r2SCAN run on Sn2FeZr6 (P-62m), neutral native Zr interstitial, calculated in a cell of 27 atoms finished: density of states within about 0.4 eV of the Fermi energy = 0.860 states/eV per atom
HSE12s run on SnAlTi2 (P4/mmm) finished: density of states within about 0.4 eV of the Fermi energy = 0.480 states/eV per atom
HSE06 run on ordered Zr0.375Ti0.625N (R-3m), O-on-N substitution (site 1 of 4), with 4.17% oxygen finished: density of states within about 0.4 eV of the Fermi energy = 0.307 states/eV per atom
r2SCAN run on Bi3IrO7 (Cmcm) finished: lattice constant a = 7.704 Å, length of lattice vector b = 10.69 Å, cell parameter along the c axis = 7.474 Å
r2SCAN run on RuWTaTi (P4mm), (110) surface, 8.9 Å thick film finished: average nearest-neighbor distance ⟨dNN⟩ = 2.648 Å, slab thickness d between the centres of the outermost atoms = 6.649 Å, smallest interatomic separation = 2.583 Å
LAK run on MgRh2 (Fd-3m), In substituting for Mg, 1 in 8 (remark: doubtful: it includes the strain energy of another functional's geometry) finished: substitutional energy = 0.24 eV
PET-MAD-S 1.6 (machine-learned potential) run on NbMo3N4 (P3m1) finished: heat of formation = -0.69 eV atom⁻¹
r²SCAN+rVV10 run on SnNiRhHf (F-43m), (110) surface, 9.0 Å thick film finished: density of states within about 0.2 eV of the Fermi energy = 0.651 states/eV per atom
HSE06 run on CsBrF6 (R-3) (remark: doubtful) finished: reciprocal of the direction-averaged inverse hole effective mass = 4.109 m_0
PBEsol run on majindeite (Mo3Mg2O8), Mn-on-Mg substitution (4-fold site), 1-in-4 replacement finished: total spin magnetic moment of the cell = 5 μB
PBEsol run on AuAgRb2Cs2P2 (C2) finished: speed of sound (longitudinal, polycrystalline) = 2.461 km/s, transverse wave speed cT in a polycrystalline solid = 1.240 km/s, ΘD (elastic) = 130.7 K
r2SCAN run on Ta2TiGe2 (P4/mbm), (100) surface, 13.4 Å thick film finished: surface energy per unit area = 2.52 J m-2
HISS run on ordered Mg0.5Zn0.5Te (Pna21), (010) surface, 4.4 Å thick film finished: calculated energy gap = 4.02 eV
r2SCAN run on Mo6Nb (R-3), (10-10) surface, 6.8 Å thick film finished: WF = 4.35 eV
HSE06 run on GaVO4 (C2/m), (001) surface, 12.4 Å film finished: IP = 7.88 eV
HSEsol run on Mg3SnSe4 (I-42m), (100) surface, 12.3 Å film finished: calculated minimum vertical band gap = 0.905 eV